r2SCAN+rVV10 predicts that an unsupported w-GaN(0001) film (P6_3mc, 6 cation layers) (2×2 slab model with a 35 Å² cross section, Cl⁻/H⁺ added to the positive/negative side, 2 per side) (remark: not checked against measurements; unsure, as the film's gap is nearly or fully closed in r2SCAN+rVV10; includes the effect of the field from its faces' net charge) has a slab energy in excess of the bulk crystal and free HCl at 0 K, divided by the total area of both surfaces of 0.932 J m-2, an energy with respect to bulk wurtzite (P63mc) and gas-phase HCl at 0 K of 170.3 meV per cation and a ΔE_rxn per pair of charges added to the faces (clean-slab reference, HCl consumed, exothermic if negative) of -5.645 eV.

LDA on r2SCAN+rVV10 geometries predicts that a free-standing (0001) film of 6 cation layers cut from wurtzite (P63mc) ZnO (2×2 cell, with 3 × (NH2⁻ added on the positive face and H⁺ added on the negative face) per 36 Å² cell) (remark: not checked against measurements; the relaxation didn't fully converge; unsure, as the film's gap is nearly or fully closed in r2SCAN+rVV10; includes the effect of the field from its faces' net charge) has a slab energy in excess of the bulk crystal and free NH3 at 0 K, divided by the total area of both surfaces of 0.915 J m-2 and an energy with respect to bulk wurtzite (P63mc) and gas-phase NH3 at 0 K of 172.0 meV per cation.

PBEsol on r2SCAN+rVV10 geometries gives a polar o-phase (Pca21) Hf0.5Zr0.5O2 (101) film with 8 layers of metal ions and vacuum on both sides (polar axis c, Hf and Zr in alternate planes, with 1 × (3 O replaced by 2 N) on each face per 37 Å² cell, faces named by its polarization as cut) (remark: not checked against measurements; the film left that phase as it relaxed, and what it became depends on the search) a surface excess energy per unit area, averaged over the top and bottom surfaces and referenced to the crystal and free NH3 and H2O at 0 K of 3.418 J m-2, an energy with respect to the bulk monoclinic (P21/c) phase and isolated NH3 and H2O molecules at 0 K of 1036.5 meV per cation and a vacuum level of the positively polarized surface relative to the negatively polarized surface of 0.06 eV.

LDA on r2SCAN+rVV10 geometries gives a polar o-phase (Pca21) ZrO2 (001) film with 3 layers of metal ions and vacuum on both sides (polar axis along c, clean surfaces) (remark: not checked against measurements; includes the effect of the field from its faces' net charge; it may have no barrier to the lower form; only metastable) a surface excess energy per unit area relative to the parent crystal, averaged over both sides of 2.316 J m-2 and an energy with respect to the bulk monoclinic (P21/c) phase of 1326.6 meV per cation.